Computed values

Crystal & Symmetry & System & Functional & Remark & Result \\
\hline
monoclinic (P21/c) ZrO2 with Ba on 6.25% of the cation sites and compensating vacancies on 3.12% of the O sites & - & clamped to the polar phase's (111) plane at +2% biaxial strain, in its own lowest orientation, one quasi-random Zr30Ba2O62 cell & r2SCAN meta-GGA & not checked against measurements & shortest lattice parameter of the pseudocubic cell 5.013 Å; intermediate edge length of the pseudocubic cell 5.209 Å; longest edge of the pseudocubic cell 5.377 Å \\
low-density a-InGaZnO4 model with ρ = 5.53 g·cm⁻³ & - & Ga atom (bonded to 4 O at 1.81 to 1.90 Å), quenched structure 6, no defects & LAK on r2SCAN geometries & such values missed their lab check; a learned potential made the glass; the sign means little, as η is near 1 & nuclear quadrupole coupling constant C_Q of ⁷¹Ga 20.2 MHz \\
Ru(10-11) with one top-layer Ru atom replaced by Ge & - & - & rev-vdW-DF2 & this method missed its lab check on pure metals & substitution energy of Ge for Ru relative to bulk Ge and bulk Ru -1.72 eV; segregation energy relative to the equivalent site 4.4 Å below the surface (negative if this site is favored) -2.00 eV \\
sinoite (disilicon dinitride oxide) & - & substitutional C impurity at the N site (C_N), charge 0, spin 1/2, about C1 symmetry, nucleus: Si with 1 O at 1.62 Å and 3 N at 1.71 to 1.73 Å, 4.42 Å from the atom with the most spin & DD-PBE0 on HSE06 geometries & - & ∫(ρ↑ − ρ↓) dV over the atom's Voronoi cell 0.002 electrons \\
gaseous BOCl⁺ & - & doublet, cation of: chlorooxoboron & ωB97X-D3(BJ) & - & Hirshfeld charge on B 0.57 e; Hirshfeld charge on O 0.07 e; Hirshfeld charge on Cl 0.35 e; Hirshfeld ρ_s(B) 0.05; Hirshfeld ρ_s(O) 0.84; Hirshfeld ρ_s(Cl) 0.12 \\
gaseous TeBr3⁻ & - & singlet, anion of: tellurium tribromide & ωB97X-D3(BJ) & - & min. Te-Br distance (centre to ligand) 2.487 Å; maximum centre-to-ligand Te–Br distance 2.699 Å; minimum Br-Te-Br angle 91 °; largest Br–Te–Br bond angle 178 ° \\
amorphous In-Ga-Zn oxide (In:Ga:Zn = 2:1:2) & - & O atom (bonded to 3 In and 1 Zn; 3.20 Å from the defect) at interstitial H (charge +1; as a hydroxyl; nearest metals In at 2.6 Å, In at 2.7 Å, Zn at 2.7 Å, Zn at 2.8 Å and Zn at 3.0 Å) & HSE06 on r2SCAN geometries & such values missed their lab check; a learned potential made the glass & oxygen-17 quadrupolar coupling C_Q 3.38 MHz \\
surface reaction Rh(CH3)F5(ads) + H(ads) → RhF5(ads) + CH4(ads) on Rh(111) & - & - & harmonic transition-state theory on rev-vdW-DF2 & this method missed its lab check on barriers; the saddle is only one stage's, and another may be higher; a much lower path may exist; DFT didn't follow the whole path & log10 of the forward rate constant in s⁻¹ at 200 °C, per site at unit coverages 0.0; log10 of the forward rate constant in s⁻¹ at 300 °C, per site at unit coverages 2.2; log10 of the forward rate constant in s⁻¹ at 400 °C, per site at unit coverages 3.9; log10(k_rev/s⁻¹) at 300 °C, per site at unit coverages -3.7 \\
gas-phase reaction SiCl2(NH3) → SiCl2 + NH3 & - & - & a collision-limit estimate on r2SCAN-D4//PBE0-D3(BJ) & not checked against measurements & maximum possible log10 k∞ at 200 °C, k∞ in s⁻¹ 7.1; maximum possible log10 k∞ at 300 °C, k∞ in s⁻¹ 8.8; maximum possible log10 k∞ at 400 °C, k∞ in s⁻¹ 10.0 \\
CHF3 on β-Si3N4(0001) with surface coverages of 6.0 NH2/nm² and 6.0 NH/nm² & - & not dissociated, surface concentration 0.67E14 cm-2 & r2SCAN+rVV10 & not checked against measurements & E_ads (negative for stable adsorption) -0.48 eV \\
amorphous HfO2 film surface with an areal OH density of 6.7/nm² & - & reaction HfCl4 → HfCl3* + Cl* at a full inhibitor layer of trimethoxy(propyl)silane (bound by Si(nPr)(OMe)3 + H* → SiC5H13O2* + CH4O; 2.5 per nm²), less one molecule per cell,, surface cell area 1.19 nm² & ωB97M-V//r2SCAN+rVV10 & not checked against measurements; one patch of a glass that a learned potential made & ΔE, separated reactants → adsorbed products -1.43 eV \\
bare Si(100), with buckled dimers (p(2×2)) & - & band of the antisymmetric C-H stretch of CH3 bonded to N (the lower in wavenumber of 2 such; one mode per cell) at the reacting site after the step Hf(NEtMe)4 → Hf(NEtMe)3* + NEtMe*, 1.2 nm² cell & r2SCAN+rVV10 & the product may have lower forms & band position (harmonic approximation) 3007 cm-1; fundamental frequency in the Morse oscillator model 2873 cm-1; harmonic frequency with H replaced by D 2227 cm-1 \\
OH-terminated α-quartz SiO2(0001) with 9.7 geminal OH groups per nm² & - & ordered monolayer of the aminosilane C12H29NSi (O-H* + R-SiMe2(NMe2) → O-SiMe2R* + HNMe2, R = octyl), coverage 3.25 molecules nm⁻², 2 per surface cell & r2SCAN+rVV10 on rev-vdW-DF2 geometries & this kind of calculation missed its lab check; such changes were mostly too negative & change in work function after coating, taken as the vacuum-level step with band bending neglected -1.40 eV \\
V_O in an Mo(110)/a-SiO2/Mo(110) stack with 1.8 extra O atoms per nm² & - & in amorphous SiO2, 3.6 Å from the outermost electrode layer at interface 2, site with 2 Si nearest neighbours, areal density 8.9×10¹³ cm⁻² & r2SCAN meta-GGA & one site in one model; includes a wider rearrangement of the stack; another form of the defect shifts it differently; only its sign was checked against measurements & ΔΦ_e, positive for increasing effective work function 0.00 eV \\
carborundum & P63mc, hexagonal & one B atom in place of C at a (4,4) stacking fault (quadruple Shockley type) on the (0001) plane, 4H, Zhdanov sequence towards the Si face, q = -1 & HSE06 on r2SCAN geometries (VASP) & not checked against measurements; uncertain by about 0.01 eV from the potential step across the fault & energy change on moving the guest from a bulk cubic site on its lower-energy side of the polar fault to the site nearest the fault plane (negative if bound) 0.199 eV; energy change on moving the guest from a bulk cubic site on its lower-energy side of the polar fault to the lowest-energy site near the fault (negative if bound) 0.131 eV \\
pseudomorphic Pt film on V(110) & - & - & DFT (PBEsol) & the same calculation in r2SCAN+rVV10 missed its lab check on wetting; the program warned about an electronic state & E_b(1 ML) = (E_slab + N E_atom − E_ML/slab)/N 7.43 eV \\